{"compound": "Ti₈C₅", "space_group": "R-3m", "method": "GGA-PBEsol", "cell parameter a [Å]": 6.075, "c lattice constant [Å]": 14.73, "density [g/cm^3]": 4.689, "mean distance to the closest neighbouring atom [Å]": 2.097, "shortest bond length from Ti to its first coordination sphere [Å]": 2.087, "maximum distance from Ti to its first-shell neighbors [Å]": 2.145, "measured": "a = 6.115, c = 14.9 Å (trigonal ordered)"}
{"compound": "Zr3S4", "space_group": "Cmmm", "method": "GGA-PBE", "cell parameter a [Å]": 7.373, "unit-cell edge length b [Å]": 10.20, "c lattice constant [Å]": 3.665, "density [g/cm^3]": 4.844, "mean distance to the closest neighbouring atom [Å]": 2.575, "shortest bond length from Zr to its first coordination sphere [Å]": 2.549}
{"compound": "PbBi₄Te₇", "space_group": "P-3m1", "method": "PBE+D3(BJ)", "cell parameter a [Å]": 4.416, "c lattice constant [Å]": 23.93, "density [g/cm^3]": 7.957, "mean distance to the closest neighbouring atom [Å]": 3.121, "measured": "a = 4.411 Å (trigonal), density 7.89 g/cm³ (kochkarite, calculated from X-ray cell)"}
{"compound": "FeVO₄", "space_group": "Immm", "method": "GGA-PBE", "cell parameter a [Å]": 5.661, "unit-cell edge length b [Å]": 6.281, "c lattice constant [Å]": 6.408, "density [g/cm^3]": 4.979, "mean distance to the closest neighbouring atom [Å]": 1.883, "measured": "FeVO4 (P-1): density 3.68 g/cm³"}
{"compound": "AuLi₂AsS₄", "space_group": "P-42m", "method": "GGA-PBEsol", "cell parameter a [Å]": 5.449, "c lattice constant [Å]": 5.491, "density [g/cm^3]": 4.216, "mean distance to the closest neighbouring atom [Å]": 2.291}
{"compound": "Pr₂YFe₁₃C₂", "space_group": "P6/mmm", "method": "GGA-PBE", "cell parameter a [Å]": 5.118, "c lattice constant [Å]": 10.81}
{"compound": "Si₃C₂", "space_group": "Cm", "system": "uniaxial [010] strain of -1.6%", "method": "GGA-PBE", "cell parameter a [Å]": 18.15, "unit-cell edge length b [Å]": 2.873, "c lattice constant [Å]": 4.704, "density [g/cm^3]": 3.032, "mean distance to the closest neighbouring atom [Å]": 1.853, "shortest bond length from Si to its first coordination sphere [Å]": 1.840}
{"compound": "Nb₇Mn₆C₈", "space_group": "P6/m", "method": "GGA-PBE", "cell parameter a [Å]": 9.608, "c lattice constant [Å]": 3.014}